With PBEsol, we obtain for a (101) superlattice of rutile TiO2 and ZrO2 (1 and 3 cation planes in turn, stress-free, space group Pc, the ideal rutile cell's axes) (remark: the same calculation in PBEsol on the r2SCAN+rVV10 structure missed its lab check) an optical permittivity along a of 5.23, an optical permittivity along b of 5.33 and an optical permittivity along c of 6.00.

Calculations on perovskite-phase SrHfO3 with Ge occupying 1 of the Hf sites in 8 formula units (stress-free, space group R-3, pseudocubic axes a ≤ b ≤ c) with PBEsol on r²SCAN+rVV10 geometries (remark: this method missed its lab check; functionals give different space groups) yield an optical permittivity along a of 4.44, an optical permittivity along b of 4.44 and an optical permittivity along c of 4.44.

With PBEsol, we obtain for rutile TiO2 with 2 Ti replaced by In and 1 oxygen vacancy in a supercell of 24 formula units (lowest arrangement found, stress-free, space group P1, the ideal rutile cell's axes a ≤ b) (remark: the same calculation in PBEsol on the r2SCAN+rVV10 structure missed its lab check; the rutile cell can't hold a distortion that may lower it) an optical permittivity along a of 6.53, an optical permittivity along b of 6.49 and an optical permittivity along c of 7.75.

With PBEsol on r²SCAN+rVV10 geometries, we obtain for rocksalt CaO with 4 Ca replaced by Mg in a supercell of 16 formula units (one quasi-random cell, stress-free, space group Cm, pseudocubic axes a ≤ b ≤ c) (remark: this method missed its lab check) an optical permittivity along a of 3.77, an optical permittivity along b of 3.77 and an optical permittivity along c of 3.78.

With PBEsol on r²SCAN+rVV10 geometries, we obtain for perovskite BaTiO3 with 1 In for Ti and 1 interstitial H in 8 formula units (lowest arrangement found, stress-free, space group P1, pseudocubic axes a ≤ b ≤ c) (remark: this method missed its lab check) an optical permittivity along a of 5.62, an optical permittivity along b of 5.45 and an optical permittivity along c of 5.33.

Calculations on perovskite BaZrO3:Mg,Ta (1 Mg_Zr + 2 Ta_Zr per 8 f.u.) (lowest arrangement found, stress-free, space group P4/m, pseudocubic axes a ≤ b ≤ c) with LDA (remark: the same calculation in PBEsol on the r2SCAN+rVV10 structure missed its lab check) yield an optical permittivity along a of 4.89, an optical permittivity along b of 4.89 and an optical permittivity along c of 4.91.

With PBEsol on r²SCAN+rVV10 geometries, we obtain for RP Ba4Zr3O10 ((001) film at -2% biaxial strain, space group Cmce, the ideal Ruddlesden-Popper cell's axes a ≤ b) (remark: this method missed its lab check; the Ruddlesden-Popper cell can't hold tilts that may lower it) an optical permittivity along a of 4.76, an optical permittivity along b of 4.76 and an optical permittivity along c of 4.78.

Calculations on a superlattice of alternating (110) layers of perovskite SrTiO3 and CaTiO3 (1 and 3 cation planes in turn, stress-free, space group Pcc2, pseudocubic axes a ≤ b) with LDA (remark: the same calculation in PBEsol on the r2SCAN+rVV10 structure missed its lab check) yield an optical permittivity along a of 6.14, an optical permittivity along b of 6.14 and an optical permittivity along c of 5.84.

With PBEsol, we obtain for perovskite CaTiO3 with 1 Mg for Ti and 2 Nb for Ti in 8 formula units (lowest arrangement found, stress-free, space group P1, pseudocubic axes a ≤ b ≤ c) (remark: the same calculation in PBEsol on the r2SCAN+rVV10 structure missed its lab check) an optical permittivity along a of 5.63, an optical permittivity along b of 5.66 and an optical permittivity along c of 5.55.

With PBEsol on r²SCAN+rVV10 geometries, we obtain for Ruddlesden-Popper Ba4Hf3O10 ((001) film at +2% biaxial strain, space group I4/mmm, the ideal Ruddlesden-Popper cell's axes a ≤ b) (remark: this method missed its lab check; functionals give different space groups) an optical permittivity along a of 4.55, an optical permittivity along b of 4.55 and an optical permittivity along c of 4.61.

With PBEsol, we obtain for rutile TiO2 with 1 Pb_Ti and 2 H_i per 16-f.u. cell (lowest arrangement found, stress-free, space group P1, the ideal rutile cell's axes a ≤ b) (remark: the same calculation in PBEsol on the r2SCAN+rVV10 structure missed its lab check; the rutile cell can't hold a distortion that may lower it; the gap is narrow, which makes responses unsure) an optical permittivity along a of 7.21, an optical permittivity along b of 7.28 and an optical permittivity along c of 8.22.

Calculations on rutile TiO2 with 1 Gd_Ti and 1 H_i per 16-f.u. cell (lowest arrangement found, stress-free, space group P1, the ideal rutile cell's axes a ≤ b) with LDA (remark: the same calculation in PBEsol on the r2SCAN+rVV10 structure missed its lab check; the rutile cell can't hold a distortion that may lower it) yield an optical permittivity along a of 6.96, an optical permittivity along b of 6.96 and an optical permittivity along c of 8.11.